Task: estimate the r2SCAN+rVV10 result for Ba3NiAu (space group C2/m).
Answer: magnitude of the Au quadrupole coupling constant 107 MHz and Au NQR frequency ν_NQR (highest line) 53.8 MHz

Task: estimate the r2SCAN+rVV10 result for P-62m TaN(11-20) deposited on Fm-3m TiC(100).
Answer: contact potential Vc 0.44 eV

Task: estimate the HSE result for KAgCrBr6 (space group P312).
Answer: size of the largest magnetic moment inside any chromium atomic sphere 3.02 μ_B, size of the largest magnetic moment inside any silver atomic sphere 0.29 μ_B and size of the largest magnetic moment inside any bromine atomic sphere 0.18 μ_B

Task: estimate the r2SCAN with HSE06 band edges result for Nb on Hf's site in Hf2ON2 (space group I4/mmm) (remark: further charges may be stable).
Answer: (+/0) CTL above the VBM 2.43 eV and donor ionization energy (+/0) 0.60 eV

Task: estimate the r2SCAN+rVV10 result for Cs2N2F (space group C2/m).
Answer: E_above_hull 21 meV per atom, cohesive energy per atom 3.73 eV per atom and volumetric mass density 4.13 g/cm3

Q: What does r²SCAN give for MgZnGeO4 (space group P4122)?
A: The polaron effective mass mp* (holes) is 4.7 mₑ.

Task: estimate the r2SCAN with spin–orbit coupling result for V4GeSiN2 (space group P-6m2).
Answer: magneto-crystalline anisotropy energy density K_MCA 0.011 MJ/m³ and magnetic anisotropy energy (MAE) 0.0016 meV per magnetic atom

Task: estimate the r²SCAN result for BaVS3 (space group Cc).
Answer: rms atomic displacement of barium per Cartesian direction at 298 K 0.125 Å, rms atomic displacement of vanadium per Cartesian direction at 298 K 0.093 Å and rms atomic displacement of sulfur per Cartesian direction at 298 K 0.115 Å

Task: estimate the r²SCAN result for La2TaIr3Si4 (space group P-4m2).
Answer: magnitude of the Ta quadrupole coupling constant 820 MHz and Ta NQR frequency ν_NQR (highest line) 176 MHz

Task: estimate the r2SCAN with HSE06 band edges result for Pt on Zn's site in ZnInGaO4 (space group R3m) (in the growth that favours it most).
Answer: formation energy (charge +2, Fermi level at VBM) -1.06 eV, formation energy (charge +1, Fermi level at VBM) 0.35 eV and formation energy (charge 0, Fermi level at VBM) 2.59 eV

Q: What does r2SCAN with HSE06 band edges give for a substitutional nickel impurity at the magnesium site in maricite-type AgMgVO4 (chemical potentials set by the host's decomposition products)?
A: The formation energy (EF = Eg/2) is 0.18 eV.

Q: What does r²SCAN give for BaRuIrP2 (space group I-4m2)?
A: The magnitude of the Ru quadrupole coupling constant is 22.4 MHz, the Ru NQR frequency ν_NQR (highest line) is 6.73 MHz, the main component Vzz of the EFG tensor at Ir is 15.7 ×10²¹ V/m², the Ir-site field-gradient asymmetry parameter is 0.00, the magnitude of the Ir quadrupole coupling constant is 310 MHz and the Ir NQR frequency ν_NQR (highest line) is 155 MHz.

Task: estimate the r²SCAN result for MgCN2 (space group P63/mmc) (temperature: 300 K).
Answer: four-phonon percentage of the total scattering rate of heat-carrying phonons 14 and coherence contribution to lattice thermal conductivity in percent 1

Q: What does r2SCAN with spin–orbit coupling give for Ni3VTe2S2 (space group Cmm2)?
A: The magneto-crystalline anisotropy energy density K_MCA is 0.30 MJ/m³, the magnetic anisotropy energy (MAE) is 0.10 meV per magnetic atom and the net spin magnetization is 0.16 T.

Q: What does HSE give for interstitial cobalt in amorphous Ta2O5 (mean value for the sites sampled) (remark: this method missed its lab check; a learned potential made the glass; often inside a band)?
A: The vertical level position in the gap measured from EV, charge change +2 to +3 is 0.00 eV and the vertical trap depth below the conduction band edge for q = +2 → +3 is 4.88 eV.

Task: estimate the r²SCAN result for iron-molybdenum-boron glass (60 at.% Fe, 11 at.% Mo and 29 at.% B) (remark: a learned potential made the glass; the density missed its lab check).
Answer: Young's modulus E 178.783 GPa, mean coordination by solid-angle shells 11.895 and mean bond length by solid-angle shells 2.451 Å